DFT results

Y4Zr3O12 (P-1), Mg on Y's site, site 2i at 0.3 0.13 0.61, in the growth that favours it most; r2SCAN with HSE06 band edges (remark: further charges may be stable); formation energy with the Fermi level at midgap 0.54 eV